a-In–Ga–Zn–O with cation ratio In:Ga:Zn = 5:1:6, Zn atom (bonded to 4 O; 3.31 Å from the defect) at interstitial H (charge -1; as H on metal; nearest metals Zn at 1.7 Å, Zn at 1.7 Å, Zn at 1.8 Å, In at 2.9 Å and Zn at 3.3 Å) by r²SCAN (remark: not checked against measurements; a learned potential made the glass; usually not the lowest form at this charge; includes a lasting rearrangement of the glass; without the cell's charged background, about 0.2 eV higher per unit of positive charge; with the core hole its sign may differ) → initial-state contribution to the Zn 1s binding energy shift from the average over Zn atoms in the defect-free film 0.13 eV, initial-state Zn 1s core-level binding energy shift relative to the same atom in the defect-free structure -0.24 eV
a-In–Ga–Zn–O with cation ratio In:Ga:Zn = 2:1:2, Zn atom (bonded to 4 O; to 5 O without the defect; 2.87 Å from the defect) at interstitial H (charge +1; as a hydroxyl; nearest metals Ga at 2.3 Å, Zn at 2.5 Å, In at 2.5 Å, Ga at 2.6 Å and Zn at 2.9 Å) by r²SCAN (remark: not checked against measurements; a learned potential made the glass; without the cell's charged background, about 0.2 eV higher per unit of positive charge; with the core hole its sign may differ) → initial-state contribution to the Zn 1s binding energy shift from the average over Zn atoms in the defect-free film 0.05 eV, initial-state Zn 1s core-level binding energy shift relative to the same atom in the defect-free structure 0.09 eV
a-In–Ga–Zn–O with cation ratio In:Ga:Zn = 3:1:1, Zn atom (bonded to 4 O; 3.49 Å from the defect) at an O vacancy (charge +2; the missing O was bonded to 1 In and 3 Zn; nearest metals Zn at 2.2 Å, Zn at 2.6 Å, In at 2.7 Å, Zn at 2.7 Å and Zn at 3.3 Å) by r²SCAN (remark: not checked against measurements; a learned potential made the glass; without the cell's charged background, about 0.2 eV higher per unit of positive charge; with the core hole its sign may differ) → initial-state contribution to the Zn 1s binding energy shift from the average over Zn atoms in the defect-free film 0.23 eV, initial-state Zn 1s core-level binding energy shift relative to the same atom in the defect-free structure 0.33 eV
InGaZnO4 in the amorphous phase, Zn atom (neighbours O at 1.94, 1.99 and 2.12 Å; H at 1.54 Å; nearest metal Zn at 3.05 Å; 1.54 Å from the defect) at an O vacancy holding one H (charge -1; as H on metal; the missing O was bonded to 2 Ga and 2 Zn; nearest metals Zn at 2.0 Å, Ga at 2.0 Å, Zn at 2.0 Å, Ga at 2.4 Å and Zn at 3.3 Å) by r²SCAN (remark: not checked against measurements; a learned potential made the glass; metals trap two of the electrons, and in HSE06 such forms are almost never as stable as charge +1; without the cell's charged background, about 0.2 eV higher per unit of positive charge; with the core hole its sign may differ) → initial-state contribution to the Zn 1s binding energy shift from the average over Zn atoms in the defect-free film 0.36 eV, initial-state Zn 1s core-level binding energy shift relative to the same atom in the defect-free structure 0.32 eV
indium zinc oxide (amorphous, 1 In per 5 Zn), Zn atom (bonded to 4 O; 3.75 Å from the defect) at interstitial H (charge -1; as H on metal; nearest metals Zn at 1.6 Å, In at 2.1 Å, Zn at 2.6 Å, Zn at 3.2 Å and Zn at 3.2 Å) by r²SCAN (remark: not checked against measurements; a learned potential made the glass; usually not the lowest form at this charge; without the cell's charged background, about 0.2 eV higher per unit of positive charge; with the core hole its sign may differ) → initial-state contribution to the Zn 1s binding energy shift from the average over Zn atoms in the defect-free film -0.16 eV, initial-state Zn 1s core-level binding energy shift relative to the same atom in the defect-free structure -0.04 eV
a-In–Ga–Zn–O with cation ratio In:Ga:Zn = 1:1:2, Zn atom (bonded to 4 O; 3.84 Å from the defect) at interstitial H (charge +1; as a hydroxyl; nearest metals Ga at 2.5 Å, Zn at 2.6 Å, Zn at 2.6 Å, Ga at 2.7 Å and In at 2.7 Å) by r²SCAN (remark: not checked against measurements; a learned potential made the glass; without the cell's charged background, about 0.2 eV higher per unit of positive charge; with the core hole its sign may differ) → initial-state contribution to the Zn 1s binding energy shift from the average over Zn atoms in the defect-free film -0.04 eV, initial-state Zn 1s core-level binding energy shift relative to the same atom in the defect-free structure 0.00 eV
a-In–Ga–Zn–O with cation ratio In:Ga:Zn = 2:3:1, Zn atom (bonded to 4 O; 3.52 Å from the defect) at an O vacancy holding one H (charge -1; as H on metal; the missing O was bonded to 1 In and 2 Ga; nearest metals Ga at 2.0 Å, In at 2.1 Å, Ga at 2.2 Å, Ga at 2.6 Å and Ga at 3.4 Å) by r²SCAN (remark: not checked against measurements; a learned potential made the glass; it may ionize in a larger cell; metals trap two of the electrons, and in HSE06 such forms are almost never as stable as charge +1; without the cell's charged background, about 0.2 eV higher per unit of positive charge; with the core hole its sign may differ) → initial-state contribution to the Zn 1s binding energy shift from the average over Zn atoms in the defect-free film 0.04 eV, initial-state Zn 1s core-level binding energy shift relative to the same atom in the defect-free structure 0.12 eV
amorphous In-Zn oxide (In:Zn = 1:3), Zn atom (bonded to 4 O; 2.49 Å from the defect) at interstitial H (charge +1; as a hydroxyl; nearest metals Zn at 2.5 Å, Zn at 2.5 Å, Zn at 2.5 Å, Zn at 2.6 Å and Zn at 2.7 Å) by r²SCAN (remark: not checked against measurements; a learned potential made the glass; without the cell's charged background, about 0.2 eV higher per unit of positive charge; with the core hole its sign may differ) → initial-state contribution to the Zn 1s binding energy shift from the average over Zn atoms in the defect-free film 0.37 eV, initial-state Zn 1s core-level binding energy shift relative to the same atom in the defect-free structure 0.07 eV